Q: What does HSE06 give for the neutral point defect V_Ta (next to 1 Al and 13 Ta) in tetragonal AlTa8 (I4/mmm) (Al-rich case, periodic cell with 27 atoms) (remark: doubtful: it includes the strain energy of another functional's geometry)?
A: The formation energy E_f is 2.93 eV.

Q: What does HISS give for the point defect S_O (next to 2 Ge and 1 Hf) in orthorhombic SnHfGe2O8 (Cmmm) (sublattice concentration 1/32)?
A: The calculated largest energy gap near the Fermi level is 3.794 eV and the calculated HOMO-LUMO gap is 3.794 eV.

Task: estimate the r²SCAN+D3(BJ)-ATM result for trigonal SnIr (P-3m1).
Answer: density of states within about 0.4 eV of the Fermi energy 0.387 states/eV per atom

Q: What does MACE-MPA-0 (machine-learned potential) give for the point defect S_B in rhombohedral Pt6Ba2BGe (R-3m) (sublattice concentration 1/4) (remark: doubtful)?
A: The substitution energy is 0.39 eV.

Q: What does r²SCAN+D3(BJ)-ATM give for the (110) surface of BaIrIn2 (Cmcm) (12.3 Å film)?
A: The work function Φ is 3.93 eV.

Task: estimate the HSE06 result for a neutral Ta-on-Al antisite (next to 6 Al and 6 Ta) in TiTaAlC (P-6m2) (32-atom cell, from the pure elements) (remark: doubtful: it includes the strain energy of another functional's geometry).
Answer: formation energy E_f 1.48 eV

Task: estimate the PBEsol result for V substituting for Ti in tetragonal PbTiO3 (P4mm) (1 in 8).
Answer: total spin moment ms of the cell 1 μB and largest on-site spin moment 0.630 μB

Q: What does HSE06 give for the point defect Cs_Rb (7-fold site) in monoclinic LiRb2AsO4 (P21) (sublattice concentration 1/8)?
A: The substitution energy is 0.08 eV.

Task: estimate the r²SCAN result for the point defect Sr_Mo in trigonal MoP (molybdenum phosphide) (P3m1) (sublattice concentration 1/18) (remark: doubtful).
Answer: substitution energy 3.43 eV

Q: What does WC give for Al4SnSiSe2 (I-4)?
A: The aggregate shear-wave velocity VS is 2.815 km/s and the θD from elastic constants is 318.1 K.

Task: estimate the HSE06 result for Sn substituting for Pb in galena (PbS) (Fm-3m) (12.5% Sn).
Answer: cell length a 5.950 Å and ⟨dNN⟩ (dopant site, 6-fold coordination) 2.945 Å

Task: estimate the r²SCAN result for triclinic AlTi7O12 (P1).
Answer: magnetic moment 0.35 μ_B/atom